DFT results

At the r2SCAN+rVV10 level, Cs₄AgIBr₂ in P2/m, No. 10 shows a nearest-neighbour Cs–Br distance of 3.61 angstrom, a nearest-neighbour Cs–Ag distance of 3.76 angstrom and a nearest-neighbour Cs–I distance of 3.79 angstrom.

At the r2SCAN+U level, Mn2OF3 in Cmcm shows a nearest-neighbour Mn–O distance of 1.91 angstrom and a nearest-neighbour Mn–F distance of 2.02 angstrom.

According to r2SCAN+rVV10, BaAg3Bi2 in C2/m has a shortest Ag–Ag bond length of 2.78 angstrom, a nearest-neighbour Ag–Bi distance of 2.85 angstrom and a nearest-neighbour Ba–Bi distance of 3.58 angstrom.

At the r2SCAN+rVV10 level, Rb2CePa2Te6 in C2/m shows a nearest-neighbour Pa–Te distance of 3.12 angstrom, a nearest-neighbour Ce–Te distance of 3.20 angstrom and a nearest-neighbour Rb–Te distance of 3.63 angstrom.

At the DFT (r2SCAN) level, C15 TaCo₂ in Fd3̄m, No. 227 shows a shortest Co–Co bond length of 2.39 angstrom and a nearest-neighbour Ta–Co distance of 2.80 angstrom.

At the DFT (r2SCAN) level, Y₃ZnGe₂ in Pnma, No. 62 shows a nearest-neighbour Zn–Ge distance of 2.54 angstrom, a nearest-neighbour Y–Zn distance of 2.85 angstrom and a nearest-neighbour Y–Ge distance of 2.93 angstrom.

According to r2SCAN+U, LiBaNiF₆ in Cc, No. 9 has a nearest-neighbour Ni–F distance of 1.80 angstrom, a nearest-neighbour Li–F distance of 1.95 angstrom and a nearest-neighbour Ba–F distance of 2.55 angstrom.

At the DFT (r2SCAN) level, TiPd₅Cu₄ in P4/mmm, No. 123 shows a nearest-neighbour Pd–Cu distance of 2.58 angstrom and a nearest-neighbour Ti–Pd distance of 2.63 angstrom.

At the DFT (r2SCAN) level, ScNiPdSn in F-43m shows a nearest-neighbour Ni–Sn distance of 2.77 angstrom, a nearest-neighbour Sc–Ni distance of 2.77 angstrom and a nearest-neighbour Sc–Pd distance of 2.77 angstrom.

At the DFT (r2SCAN) level, TaPdAu in Imm2, No. 44 shows a nearest-neighbour Pd–Au distance of 2.81 angstrom and a nearest-neighbour Ta–Au distance of 2.81 angstrom.

At the DFT (r2SCAN) level, MoPt₆Cu in P4/mmm, No. 123 shows a nearest-neighbour Mo–Pt distance of 2.74 angstrom, a shortest Pt–Pt bond length of 2.74 angstrom and a nearest-neighbour Pt–Cu distance of 2.75 angstrom.

According to DFT (r2SCAN), Na₃InP₂ in P2₁/c, No. 14 has a nearest-neighbour In–P distance of 2.59 angstrom and a nearest-neighbour Na–P distance of 2.80 angstrom.

At the DFT (r2SCAN) level, MgZrRhIr in F4̄3m, No. 216 shows a nearest-neighbour Mg–Ir distance of 2.76 angstrom, a nearest-neighbour Mg–Rh distance of 2.76 angstrom and a nearest-neighbour Zr–Rh distance of 2.76 angstrom.

At the DFT (r2SCAN) level, ScHfPt4Ge2 in Amm2 shows a nearest-neighbour Pt–Ge distance of 2.48 angstrom, a nearest-neighbour Hf–Ge distance of 2.84 angstrom and a nearest-neighbour Sc–Ge distance of 2.85 angstrom.

At the r2SCAN+U+rVV10 level, K3CoBr6 in P21/c shows a nearest-neighbour Co–Br distance of 2.53 angstrom and a nearest-neighbour K–Br distance of 3.14 angstrom.

At the DFT (r2SCAN) level, Ca₂Zn₂Ge in C2/m, No. 12 shows a nearest-neighbour Zn–Ge distance of 2.59 angstrom, a shortest Zn–Zn bond length of 2.60 angstrom and a nearest-neighbour Ca–Ge distance of 3.00 angstrom.